First-principles data

Co2FeNi [P4/mmm]
functional: PBE
magnetic moment per atom: 1.61 μB/atom

O3SiZn [Cm]
functional: r²SCAN
remark: doubtful
direction-averaged hole mass mh (harmonic mean): 1.478 m0

AlGaN4Sc2 [Imm2], uniaxial strain ε = +0.5% along [010]
functional: PBEsol
atomic volume: 10.2 Å³/atom

Fe3GaGeMn3 [P4mm]
functional: PBEsol
calculated band gap Eg: 0.00 eV

O6ScSr2Ta [P4/mmm], strained +3.6% in shear between [110] and [001]
functional: PET-OMat-S+D3(BJ) (machine-learned potential)
E_strain: 3.768 meV per atom
shear stress component: 2.512 GPa

FeSi-type RuSi [P213], -0.75% biaxial strain in the (110) plane
functional: MACE-MPA-0 (machine-learned potential)
atomic volume: 13.0 Å³/atom

HfO6Sr2Ti [I4/m], biaxially strained by +3.6% in the (001) plane, cell otherwise fixed
functional: PET-OMat-S (machine-learned potential)
E_strain: 34.27 meV per atom
average in-plane normal stress (+ tensile, − compressive): 10.79 GPa

CaCl2-type Br2Ca, (100)-plane biaxial strain: -2.4%
functional: B3LYP
calculated min. direct gap: 6.175 eV

AsInNi6 [P4/mmm], (001)-plane biaxial strain: -0.5%
functional: PBE
atomic volume: 12.3 Å³/atom

GeO4Si [P-421m], uniaxial strain ε = +1.5% along [001]
functional: PBEsol
calculated band gap Eg: 2.80 eV

Li2O3Te [Cc], (100)-plane biaxial strain: +0.5%
functional: PBE0@PBE
calculated min. direct gap: 4.916 eV

AgCo2 [P-3m1], lattice parameters set to Co2Pd values
functional: PBE
magnetic moment per atom: 1.10 μB/atom

C4HfMoTa2 [R3m]
functional: PET-MAD-S 1.6 (machine-learned potential)
bulk modulus B0: 256 GPa

HfSe2, 2D slab, lattice parameters set to HfS2 values
functional: RPBE+SOC
calculated band gap Eg: 0.00 eV

AlCu3Ni2 [Pm], (001)-plane biaxial strain: +2.4%
functional: PBEsol
magnetic moment per atom: 0.08 μB/atom

Ga3In3As2Sb4 [Cm]
functional: PBEsol
E_form: -0.11 eV/atom

Co3Ga9Tb2 [Cmcm]
functional: PBE
atomic volume: 15.9 Å³/atom

As4Cl4P2Pb3 [P3m1], at 2 gigapascals
functional: rev-vdW-DF2
atomic volume: 24.7 Å³/atom

Ti2MnFe [P4/mmm]
functional: vdW-DF-C09
calculated band gap Eg: 0.00 eV

CCu2N2 [I4/mmm], biaxially strained by -2.25% in the (100) plane, cell otherwise fixed
functional: MACE-MPA-0 (machine-learned potential)
lowest zone-center optical phonon frequency (negative if imaginary): -138.1 1/cm

ilmenite-type MgO3Sn
functional: PBE
crystallographic density Dx: 5.417 g/cm3
avg. NN distance rNN: 2.063 Å
lattice parameter a: 5.329 Å
unit cell dimension c: 14.28 Å
mean distance between the magnesium site and the 6 closest atoms: 2.152 Å
expt.: a = 5.25, c = 14.09 Å (ilmenite, X-ray diffraction)

TlFeInO3 [Pnma]
functional: PBE+U
maximum site-projected spin moment: 4.240 Bohr magnetons

AlB3P4 [P-43m], +4.5% uniaxial strain along [111]
functional: LDA
direction-averaged hole mass mh (harmonic mean): 0.311 m0
E_strain: 22.12 meV per atom
uniaxial stress (+ tensile, − compressive): 11.78 GPa

AgAu6In2Pd [P3m1]
functional: AM05
remark: doubtful
density of states N(E) averaged over approximately EF ± 0.2 eV: 0.337 states/eV per atom